DFT results

HfZrN2O (I4mm), neutral O vacancy, 25-atom cell, from the pure elements by r2SCAN+D3(BJ) -> ΔEf 6.65 eV
orthorhombic HfCrP (Pnma), (001) facet, 11.2 Å film by PBEsol+SOC -> work function Φ 3.96 eV
tetragonal MgWRh₂ (P4/mmm), (110) facet, 6.1 Å film by r²SCAN -> specific surface energy 2.21 J m-2
orthorhombic Be₄SO₃ (Imma) by MVS -> conduction-band effective mass 0.55 m₀
rhombohedral LaYGeSe (R3m), (11-20) facet, 6.3 Å film by r2SCAN+SOC -> theoretical bandgap energy 0.00 eV
Y7Pd2S2 (Imm2), (010) surface, 7.4 Å film by HISS (remark: doubtful: it includes the strain energy of another functional's geometry) -> specific surface energy 1.45 J m-2
rhombohedral strontium fluorotitanate (R-3m), (11-20) facet, 3.6 Å film by r²SCAN -> valence band maximum below the vacuum level 9.64 eV
rhombohedral ordered In₀.₃₇₅Ga₀.₃₇₅Al₀.₂₅As (R3m), neutral V_As center (site 4 of 8), 64-atom cell by r2SCAN+D3(BJ)-ATM (remark: doubtful) -> total magnetization of the cell 0.356 μB, largest atomic spin magnetic moment 0.048 μB
monoclinic VSiO₃ (C2/c), (001) facet, 9.9 Å film by HSE06 (remark: not the ground state) -> largest atomic spin magnetic moment 2.407 μB
tetragonal Cu₂ZnAsS₄ (I-42m), Te_S center, 1 in 16 by PET-OMat-S (machine-learned potential) -> ΔE_sub 0.55 eV
orthorhombic Sc₂PdCuAl₄ (Amm2) by PBEsol -> near-Fermi-level density of states (DOS, window half-width ≈ 0.2 eV) 0.315 states/eV per atom, GH 66.35 GPa, isotropic Young's modulus in the Voigt–Reuss–Hill (VRH) scheme 165.6 GPa, Poisson's ratio (Voigt–Reuss–Hill average) 0.248, isotropic aggregate VP 6.542 km s⁻¹, transverse sound velocity vt of the polycrystalline aggregate 3.789 km s⁻¹
tetragonal K₃PdH₅ (P4/mbm), neutral V_H center (1-fold site), 36-atom cell by HLE17 -> total magnetization of the cell 1 μB, largest atomic spin magnetic moment 0.359 μB
rhombohedral Ag₂Cu₃ (R-3m) by vdW-DF-cx -> near-Fermi-level density of states (DOS, window half-width ≈ 0.2 eV) 0.283 states/eV per atom
rhombohedral Zr₃Ti₄N₇ (R-3m), vanadium incorporated on the Zr sublattice (site 2 of 2), 16.7% V by r²SCAN -> a-axis length 3.085 Å, c 52.70 Å, mean distance between the dopant and its 6 nearest neighbours 2.117 Å, ΔV/V (per-atom volumes) -2.372 %
tetragonal Sc₂FeAl₄Ge₂ (I4/mmm), (100) facet, 4.0 Å film by PBEsol+DMFT -> maximum dynamically screened moment of a d shell in the paramagnetic state 1.656 μB, largest instantaneous d-shell moment m_inst 2.118 μB, quasiparticle mass enhancement factor m*/mb 2.279
orthorhombic ordered Sn₀.₂₅Si₀.₂₅Ge₀.₅ (Pmc2₁), neutral Si_Ge center (site 2 of 2), 32-atom cell, from the pure elements by optPBE-vdW (remark: doubtful: it includes the strain energy of another functional's geometry) -> ΔEf 0.08 eV